InGaSc2N4 in R3m, (0001) in-plane biaxial strain of -1.5% by GGA-PBE -> strain perpendicular to the (0001) plane 0.988 %
Pt4Bi7Sb in R3, (0001) in-plane biaxial strain of -1.6% by GGA-PBEsol -> strain perpendicular to the (0001) plane 1.872 %
HgIn in R-3m, (0001) in-plane biaxial strain of +1.2% by r²SCAN (remark: doubtful: the k-mesh, or the interpolation on it, may be too coarse) -> strain perpendicular to the (0001) plane -1.269 %
TaSi2C3 in P3m1, -2.4% biaxial strain in the (0001) plane by r²SCAN -> strain perpendicular to the (0001) plane 1.120 %
HfZr3C3N in R3m, (0001) in-plane biaxial strain of +0.8% by r²SCAN -> strain perpendicular to the (0001) plane -0.393 %
Mo3ReS4Se4 in P3m1, (0001) in-plane biaxial strain of -2.25% by PBE+D3(BJ) -> strain perpendicular to the (0001) plane 0.947 %
MoReS3Se in P3m1, (0001) in-plane biaxial strain of +3.6% by PBE+D3(BJ) -> strain perpendicular to the (0001) plane -1.965 %
K2NaCl3 in P-3m1, -2.4% biaxial strain in the (0001) plane by GGA-PBE -> strain perpendicular to the (0001) plane 2.063 %
Al2PSb in R3m, (0001) in-plane biaxial strain of +0.8% by GGA-PBEsol -> strain perpendicular to the (0001) plane -0.439 %
PtFe in R-3m, (0001) in-plane biaxial strain of -3% by GGA-PBEsol (remark: not the ground state) -> strain perpendicular to the (0001) plane 1.777 %
In7P6As in R3m, (0001) in-plane biaxial strain of +0.8% by GGA-PBEsol -> strain perpendicular to the (0001) plane -0.480 %
WMoSe2Te2 in P3m1, +2.25% biaxial strain in the (0001) plane by rVV10 -> strain perpendicular to the (0001) plane -1.177 %
V2TaMoS8 in P-6m2, (0001) in-plane biaxial strain of +0.75% by PBE+D3(BJ) -> strain perpendicular to the (0001) plane -0.297 %
TlInS3 in R3m, +2% biaxial strain in the (0001) plane by PBE+D3(BJ) -> strain perpendicular to the (0001) plane -2.304 %
Pb4S2SeTe in R3m, (0001) in-plane biaxial strain of -1% by GGA-PBE -> strain perpendicular to the (0001) plane 1.014 %
Ga2TeSe in P-6m2, (0001) in-plane biaxial strain of -1% by PBE+D3(BJ) -> strain perpendicular to the (0001) plane 0.579 %
Hf2Zr2Ti3N7 in R3m, (0001) in-plane biaxial strain of -0.75% by LDA -> strain perpendicular to the (0001) plane 0.628 %
MgZn7S6Se2 in P3m1, (0001) in-plane biaxial strain of -3% by r²SCAN -> strain perpendicular to the (0001) plane 2.000 %
Mn2SbPSe6 in R3, (0001) in-plane biaxial strain of +1.2% by rVV10 -> strain perpendicular to the (0001) plane -1.209 %
PbBrI in R3m, (0001) in-plane biaxial strain of +2.4% by rev-vdW-DF2 -> strain perpendicular to the (0001) plane -2.882 %
BiRuO3 in R3c, (0001) in-plane biaxial strain of +1% by GGA-PBE -> strain perpendicular to the (0001) plane -1.282 %
Cd4SSe2Te in P3m1, (0001) in-plane biaxial strain of +0.75% by r²SCAN -> strain perpendicular to the (0001) plane -0.662 %
Li6CdZn in R-3m, (0001) in-plane biaxial strain of -2.4% by GGA-PBEsol -> strain perpendicular to the (0001) plane 1.520 %
Ge3Br2I4 in P-3m1, (0001) in-plane biaxial strain of -2% by rev-vdW-DF2 -> strain perpendicular to the (0001) plane 1.481 %
LiNbS3 in R3c, (0001) in-plane biaxial strain of -4.5% by r²SCAN -> strain perpendicular to the (0001) plane 3.547 %
TaMoSSe3 in P3m1, (0001) in-plane biaxial strain of +0.5% by PBE+D3(BJ) -> strain perpendicular to the (0001) plane -0.160 %
calcite-type VBO3 in R-3c, -1% biaxial strain in the (0001) plane by GGA-PBE -> strain perpendicular to the (0001) plane 1.059 %
ZrTiS4 in P-3m1, (0001) in-plane biaxial strain of +2% by PBE+D3(BJ) -> strain perpendicular to the (0001) plane -0.779 %
Ge2As2Te5 in P-3m1, (0001) in-plane biaxial strain of +3% by rev-vdW-DF2 -> strain perpendicular to the (0001) plane -3.236 %
TiTa8AlC6 in P-6m2, (0001) in-plane biaxial strain of -1.2% by GGA-PBEsol -> strain perpendicular to the (0001) plane 0.784 %
Co2Cu in P-3m1, (0001) in-plane biaxial strain of -1.5% by GGA-PBEsol -> strain perpendicular to the (0001) plane 0.854 %
Zr2NbO6 in P-3m1, (0001) in-plane biaxial strain of +3% by GGA-PBE -> strain perpendicular to the (0001) plane -3.760 %